crystal & symmetry & system & method & remark & result \\
\hline
Pt2Ni2GeSi3 & Pm & +1.6% biaxial strain in the (100) plane & PBEsol & doubtful & E(ε) − E(0) 5.117 meV/atom \\
LaPbAlNbO₆ & F4̄3m, #216 & (001) biaxial strain, ε = -3% & PET-MAD-S 1.6 (machine-learned potential) & - & E(ε) − E(0) 24.21 meV/atom; mean in-plane stress (negative in compression) -11.47 GPa \\
Ag4CuInSn2 & Pm & -1% biaxial strain in the (010) plane & PET-OMat-S (machine-learned potential) & - & E(ε) − E(0) 0.746 meV/atom; mean in-plane stress (negative in compression) -0.583 GPa \\
Ni2AuAg & Pmm2 & -2% uniaxial strain along [100] & MACE-MPA-0 (machine-learned potential) & - & E(ε) − E(0) 2.690 meV/atom; applied uniaxial stress (σ > 0 for tension) -3.118 GPa \\
SnPbSi₆ & R3m, #160 & (0001) biaxial strain, ε = -1.5% & PBE & - & E(ε) − E(0) 5.481 meV/atom; mean in-plane stress (negative in compression) -2.447 GPa \\
LaAgPb₅ & P4/mmm, #123 & (001) in-plane biaxial strain of +1.5%, no out-of-plane cell relaxation & PET-OMAD-S (machine-learned potential) & - & E(ε) − E(0) 3.635 meV/atom; mean in-plane stress (negative in compression) 1.297 GPa \\
stannite Cu₂ZnSnS₄ & - & +0.75% shear, axes [110] and [001] & PBEsol & - & E(ε) − E(0) 0.138 meV/atom; shearing stress 0.315 GPa \\
BaSrTi₂O₆ & Pm, #6 & uniaxial strain ∥ [100]: +3% & rigid-ion Morse (force field) & doubtful & E(ε) − E(0) 4.683 meV/atom; applied uniaxial stress (σ > 0 for tension) 3.890 GPa \\
orthorhombic tridymite (SiO₂) & C222₁, #20 & (001) biaxial strain, ε = +2.4% & Tersoff (force field) & - & E(ε) − E(0) 7.987 meV/atom; mean in-plane stress (negative in compression) 3.387 GPa \\
SrSc₂HfO₆ & Imm2, #44 & (001) biaxial strain, ε = +0.75% & MACE-MPA-0+D3(BJ) (machine-learned potential) & - & E(ε) − E(0) 0.933 meV/atom; mean in-plane stress (negative in compression) 1.539 GPa \\
MoSSe & - & nanosheet, uniaxially strained by +2.4% along a shortest lattice vector & Stillinger-Weber (force field) & - & E(ε) − E(0) 4.999 meV/atom; in-plane uniaxial stress (+ tensile, − compressive) 2.194 N/m \\
ordered Sc₀.₅Ga₀.₅N & P3m1, #156 & (112̄0) biaxial strain, ε = +1.5% & LDA & - & E(ε) − E(0) 4.365 meV/atom; mean in-plane stress (negative in compression) 3.796 GPa \\
Cu2HgSiSe4 & I-4 & -1.6% biaxial strain in the (001) plane & MACE-MPA-0+D3(BJ) (machine-learned potential) & - & E(ε) − E(0) 1.875 meV/atom; mean in-plane stress (negative in compression) -0.848 GPa \\
Ge₅Si & Imm2, #44 & (001) biaxial strain, ε = +0.75% & optB86b-vdW & - & E(ε) − E(0) 0.916 meV/atom; mean in-plane stress (negative in compression) 0.837 GPa \\
MgPb₄Se₃Te₂ & Cm, #8 & +2.25% shear, axes [100] and [010] & GFN1-xTB (tight binding) & - & E(ε) − E(0) -4.280 meV/atom; shearing stress 0.031 GPa \\
Ni₂Cu₃ & C2/m, #12 & (001) biaxial strain, ε = -1.5% & EAM (force field) & - & E(ε) − E(0) 3.758 meV/atom; mean in-plane stress (negative in compression) -3.562 GPa \\
Sr₂ZrTiO₆ & I4/m, #87 & (100) in-plane biaxial strain of +1.5%, no out-of-plane cell relaxation & PET-MAD-S 1.6 (machine-learned potential) & - & E(ε) − E(0) 6.992 meV/atom; mean in-plane stress (negative in compression) 5.575 GPa \\
Ti2CrN3 & C2/m & +1.5% shear strain between [010] and [001] & PET-OMat-S (machine-learned potential) & - & E(ε) − E(0) 0.687 meV/atom; shearing stress 1.745 GPa \\
antifluorite K2Se & Fm-3m & +3% biaxial strain in the (001) plane & r²SCAN & - & E(ε) − E(0) 6.672 meV/atom; mean in-plane stress (negative in compression) 0.957 GPa \\
AlN & Fm-3m & +2% biaxial strain in the (111) plane & MEAM (force field) & - & E(ε) − E(0) 13.94 meV/atom; mean in-plane stress (negative in compression) 12.38 GPa \\
CaTaFe₄ & F4̄3m, #216 & (001) in-plane biaxial strain of +3%, no out-of-plane cell relaxation & PBEsol & doubtful & E(ε) − E(0) 22.66 meV/atom \\
Ti₂NBr & Pmm2, #25 & (001) biaxial strain, ε = -0.75% & MACE-MPA-0 (machine-learned potential) & - & E(ε) − E(0) 0.980 meV/atom; mean in-plane stress (negative in compression) -1.481 GPa \\
FeB-type TiSi & - & under uniaxial strain of +3% in the [001] direction, other dimensions fixed & PET-OMat-S (machine-learned potential) & - & E(ε) − E(0) 11.64 meV/atom; applied uniaxial stress (σ > 0 for tension) 8.012 GPa \\
TiMoS₄ & P6̄m2, #187 & (0001) biaxial strain, ε = -3% & GFN1-xTB (tight binding) & doubtful: it relaxed to a cell whose proportions differ from the given one's by over 8% & E(ε) − E(0) 19.11 meV/atom; mean in-plane stress (negative in compression) -6.215 GPa \\
ordered Cd₀.₅Zn₀.₅S & P3m1, #156 & (0001) biaxial strain, ε = -3% & PBE & - & E(ε) − E(0) 14.30 meV/atom; mean in-plane stress (negative in compression) -3.420 GPa \\
Li₂TaO₂ & P3̄m1, #164 & +4.5% shear, axes [010] and [100] & vdW-DF-cx & - & E(ε) − E(0) 2.532 meV/atom; shearing stress 2.522 GPa \\
cubic perovskite CsPbF₃ & - & (001) biaxial strain, ε = -1.5% & PET-OMAD-S (machine-learned potential) & - & E(ε) − E(0) 3.370 meV/atom; mean in-plane stress (negative in compression) -1.671 GPa \\
TaVO5 & P21/m & +1.2% biaxial strain in the (001) plane & PBE+D3(BJ) & - & E(ε) − E(0) 2.622 meV/atom; mean in-plane stress (negative in compression) 3.061 GPa \\
Au₂CuSn₃ & P3̄m1, #164 & uniaxial strain ∥ [11̄00]: -1% & PET-OMat-S (machine-learned potential) & - & E(ε) − E(0) 0.408 meV/atom; applied uniaxial stress (σ > 0 for tension) -0.567 GPa \\
In₂GaAs₃ & I4̄m2, #119 & (001) in-plane biaxial strain of +3%, no out-of-plane cell relaxation & PBE+D3 & - & E(ε) − E(0) 17.76 meV/atom; mean in-plane stress (negative in compression) 3.195 GPa \\
NbP & I4₁md, #109 & (001) biaxial strain, ε = +1% & PET-MAD-S 1.6+D3(BJ) (machine-learned potential) & - & E(ε) − E(0) 3.144 meV/atom; mean in-plane stress (negative in compression) 3.153 GPa \\
Sn₃GeSi₂N₈ & Pm, #6 & (100) biaxial strain, ε = -0.75% & PET-OMAD-S+D3(BJ) (machine-learned potential) & - & E(ε) − E(0) 1.306 meV/atom; mean in-plane stress (negative in compression) -2.147 GPa \\